Crystal & Case & Functional & Remark & Quadrupole coupling C_Q of ¹¹⁵In [MHz] & Field-gradient asymmetry η \\
\hline
low-density non-crystalline InGaZnO4 (mass density 4.75 g/cm³) & In atom (with a share of the trapped electrons; neighbours O at 2.11, 2.15, 2.20 and 2.24 Å; nearest metal Ga at 2.88 Å; 1.74 Å from the defect) at an O vacancy (charge 0; the missing O was bonded to 2 In and 1 Ga; nearest metals Ga at 1.4 Å, In at 1.7 Å, In at 2.3 Å, Ga at 3.3 Å and Zn at 3.8 Å) & DFT-r2SCAN & such values missed their lab check, which had only other elements; a learned potential made the glass; the sign means little, as η is near 1 & 122 & 0.91 \\